DFT results

At the GW (G0W0@PBE) level, anatase TiO2 (I41/amd) (at 9 GPa) shows a theoretical direct gap Eg,dir of 4.013 eV. When TiO2 (anatase, I41/amd) at ambient pressure is measured, the smallest direct gap is 3.5 eV.

According to GGA-PBE, Ni₂Fe₄C (No. 227) has an E_form of 0.08 eV/atom.